Computed values

HSE06-D3(BJ)//r²SCAN+rVV10 predicts that the etch step *Al + *NH2 + HBr(g) → *Al-Br + NH3(g) (HBr turning NH2 into NH3; once the site has reacted with 1 HBr) on AlN(10-10), with one OH on each top Al and one H on each top N (0.93 nm² cell) (remark: the surface is metastable, as it has a lower form) has a theoretical initial thin-slab band gap including surface states of 5.39 eV, a slab HOMO energy vs. vacuum before the reaction step of -7.56 eV, an energy of the lowest unoccupied state of the initial slab, referenced to vacuum of -2.17 eV, a theoretical band gap Eg of the thin slab after reaction (surface states included, any gas-phase product removed) of 5.17 eV, an E_HOMO − E_vac of the slab (after the step, any gaseous product desorbed) of -7.30 eV and a position of the slab's lowest empty electronic level after the step and loss of any gaseous product (vacuum level set to zero) of -2.13 eV.

r²SCAN+rVV10 predicts that the etch step (*O)2SiCl2 + HF(g) → (*O)SiCl2F + *OH (HF breaking the Si-O back bond; once the site has reacted with 1 HCl) on (101) surface of α-cristobalite SiO2 with 4.9 chlorine atoms per square nanometer (1.63 nm² cell) has a theoretical initial thin-slab band gap including surface states of 6.44 eV, a theoretical thin-slab band gap including surface states at the transition state of 6.37 eV and a theoretical Eg of the thin slab with adsorbed products, surface states included of 6.46 eV.

HSE06-D3(BJ)//r²SCAN+rVV10 predicts that the reaction GeH2(g) + Cl* → GeH2Cl* (insertion in a surface bond) at a surface Si atom on (111)-oriented Si surface capped with Cl atoms (1.15 nm² cell) (remark: its k-points omit Γ, so the gap may be too wide) has a theoretical band gap of the thin slab before the reaction step (surface states included) of 1.62 eV, a slab HOMO energy vs. vacuum before reaction of -6.28 eV, an E_LUMO of the slab vs. vacuum (before the step) of -4.66 eV and a theoretical thin-slab Eg including surface states in the adsorbed-product state of 1.63 eV.

HSE06-D3(BJ)//r²SCAN+rVV10 gives the etch step (*N)3SiF + CF4(g) → (*N)2SiF2 + *N(CF3) (CF4 breaking the Si-N back bond) on a-Si3N4 slab carrying 4.3 F and 4.3 NH per nm² of surface (at the Si that starts bonded to F at 1.58, N at 1.73, N at 1.77 and N at 1.80 Å, whose 1.73 Å bond breaks, 1.16 nm² cell) (remark: its edge-sharing tetrahedra may be unusually reactive; one patch of a glass that a learned potential made; one site of one small amorphous model; the surface is metastable, as it has a lower form) a theoretical Eg of the thin slab with adsorbed products, surface states included of 4.86 eV.